Simulation summary

- magnesium aluminum selenide Mg2Al2Se5 [P-3m1, No. 164]: HSE06 ΔEf -1.2 eV atom⁻¹